Crystal & Symmetry & Case & Method & Remark & Result & experiment \\
\hline
AlCu$_{2}$Ca & R$\bar{3}$m & neutral $\mathrm{H_{i}}$, 32-atom cell, μ$_{i}$ = μ$_{i}$(pure element) & PBEsol & - & defect formation energy -0.40 eV & - \\
HfCo$_{2}$Si$_{2}$ & I4/mmm & $\mathrm{Ir_{Hf}}$, 1 of 5 replaced & r2SCAN & - & lattice constant a 3.700 Å; lattice constant c 9.585 Å; mean distance from the doped site to its 16 nearest neighbours 2.987 Å; change in volume per atom 0.397 % & - \\
ordered Hf$_{0.5}$Zr$_{0.5}$TiSnS$_{6}$ & P1 & - & HSE06+D3(BJ) & doubtful: it includes the strain energy of another functional's geometry & energy of mixing from HfTiSnS6 and ZrTiSnS6 in the Cm structure 0.100 meV/atom & - \\
Zn$_{2}$Pt$_{9}$Hf & P4/mmm & neutral $\mathrm{Vac_{Pt}}$ (site 4 of 4), 24-atom cell, μ$_{i}$ = μ$_{i}$(pure element) & PBEsol & - & defect formation energy 1.86 eV & - \\
Mn$_{4}$NbZr & P$\bar{3}$m1 & - & r2SCAN & - & density of states within about 0.4 eV of the Fermi level 0.741 states/eV per atom; spin polarisation near the Fermi level -9.60 %; largest spin moment on one atom 3.437 μB & - \\
Y3Ru2Zn & P4/mmm & (110) surface, 4.8 Å film & HSE06 & doubtful: it includes the strain energy of another functional's geometry & surface energy 1.37 J/m2 & - \\
TiTaAl4 & I-4m2 & neutral Al vacancy (next to 8 Al and 4 Ta), 24-atom cell, from the pure elements & r2SCAN+D3(BJ) & - & defect formation energy 1.84 eV & - \\
Co$_{3}$Ti$_{2}$Ge(10$\bar{1}$0) surface & P6$_{3}$/mmc & 4.2 Å thick film & r2SCAN & - & computed band gap 0.00 eV & - \\
LaLuO3 & P3m1 & (11-20) surface, 5.6 Å film & HSE06@PBE & - & computed smallest direct gap 4.421 eV & bulk LaLuO3 (perovskite, Pnma): optical gap 5.6 eV \\
AlNb$_{4}$C$_{3}$ MAX phase & - & $\mathrm{O_{C}}$ (site 1 of 2), dopant: O, 16.7% & PBEsol+DMFT & - & largest lasting moment of a d shell in the paramagnet 0.070 μB; largest instantaneous moment of a d shell 1.695 μB & - \\
Hf$_{6}$O & R$\bar{3}$ & neutral $\mathrm{Vac_{Hf}}$, calculated in a cell of 28 atoms & HSE06 & - & density of states within about 0.4 eV of the Fermi level 0.448 states/eV per atom & - \\
ZnLiCl$_{3}$ & - & neutral $\mathrm{Vac_{Cl}}$ (2-fold site) in a sheet, 40-atom cell, μ$_{i}$ = μ$_{i}$(pure element) & PBEsol & - & defect formation energy 3.68 eV & - \\
NiCoLaAs$_{2}$ & I$\bar{4}$m2 & - & SevenNet-0 (machine-learned potential) & - & lowest optical phonon at the zone centre (negative if imaginary) -51.95 cm⁻¹ & - \\
PdTiSi(10$\bar{1}$0) surface & P$\bar{6}$2m & 9.2 Å thick film & r2SCAN & - & mean distance to the nearest neighbour 2.485 Å; distance between the film's outermost nuclei 8.010 Å; shortest distance between two atoms 2.358 Å & - \\
OsSr$_{2}$H$_{6}$ & Fm$\bar{3}$m & $\mathrm{Na_{Sr}}$, 1 of 8 replaced & LDA & - & net spin moment of the cell 0.996 μB; largest spin moment on one atom 0.225 μB & - \\
CuPd$_{2}$Fe(110) surface & P4/mmm & 3.8 Å thick film & HSE06 & doubtful: it includes the strain energy of another functional's geometry & surface energy 1.47 J/m2 & - \\
HgK$_{2}$GeSe$_{4}$ & I$\bar{4}$2m & - & PBEsol & without LO-TO splitting & top optical phonon 264 cm-1 & - \\
α-PbO & - & $\mathrm{Mo_{Pb}}$, 1 of 16 replaced & HSE06 & - & computed widest gap near the Fermi level 0.980 eV; computed gap between filled and empty levels 0.250 eV; net spin moment of the cell 1.998 μB; largest spin moment on one atom 1.704 μB & undoped PbO (tetragonal, P4/nmm): band gap 1.9 eV (indirect) \\
Fe8Co & I4/mmm & - & MEAM (force field) & - & bulk modulus 184 GPa & - \\
AgPd$_{5}$ & - & (010) thin film, thickness ~12 Å, Pt replacing the outermost Pd atoms & PBEsol & - & mean distance to the nearest neighbour 2.743 Å; height between the outermost atoms 9.819 Å; distance from a replaced site to the nearest atom of the rest of the film 2.736 Å & - \\
Mn3Fe4 & R3 & Ru substituting for Fe (site 2 of 2), 1 in 20 & HSE06 & doubtful: it includes the strain energy of another functional's geometry & substitution energy -11.86 eV & - \\
Mg$_{2}$SrO$_{3}$(100) surface & Immm & 10.0 Å thick film & SCAN+rVV10 & - & ionization energy 4.73 eV & - \\
RhIrTa & P6$_{3}$/mmc & neutral $\mathrm{Vac_{Ir}}$, 36-atom cell, μ$_{i}$ = μ$_{i}$(pure element) & PET-OMat-S (machine-learned potential) & - & defect formation energy 2.86 eV & - \\
Y$_{8}$As$_{3}$Te$_{4}$S & R$\bar{3}$m & $\mathrm{Cl_{Te}}$ (site 2 of 2), dopant: Cl, 12.5% & TM & - & density of states within about 0.4 eV of the Fermi level 0.400 states/eV per atom & - \\